Q: What does GGA-PBEsol give for rhombohedral Ti3VTe6 in R-3, no. 148?
A: The mean atomic volume is 23.4 Å³ per atom.

Q: What does r²SCAN give for C11b Cr2Al (+0.5% uniaxial strain along [001])?
A: The mean atomic volume is 12.4 Å³ per atom.

Q: What does DFT-LDA give for rhombohedral Ba2Au3 in R-3m, no. 166?
A: The electronic DOS in a window of about ±0.2 eV centered on the Fermi energy is 0.500 states/eV per atom.

Task: estimate the PET-OMat-S (machine-learned potential) result for rhombohedral Y2CoMoO6 in R-3, no. 148 (remark: not the ground state; doubtful: it relaxed to a cell whose proportions differ from the given one's by over 8%).
Answer: mean atomic volume 12.5 Å³ per atom

Task: estimate the PET-OMat-S (machine-learned potential) result for monoclinic Li2HgSiS3Se in Cc, no. 9.
Answer: formation energy from the elements -0.82 eV atom⁻¹

As measured, CePt (Cmcm) has a formation enthalpy of -207.6 kJ/mol (298 K, high temperature calorimetry).
Task: estimate the AM05 result for orthorhombic CePt in Cmcm, no. 63 (remark: doubtful: it includes the strain energy of another functional's geometry).
Answer: formation energy from the elements -0.95 eV atom⁻¹

Task: estimate the MACE-MPA-0 (machine-learned potential) result for ZrMnIr in Imma (+1.5% biaxial strain in the (001) plane).
Answer: elastic strain energy 5.841 meV atom⁻¹ and average in-plane normal stress (+ tensile, − compressive) 3.807 GPa

Q: What does TASK give for Ni5GaSe2 in I4/mmm?
A: The electronic DOS in a window of about ±0.2 eV centered on the Fermi energy is 0.520 states/eV per atom.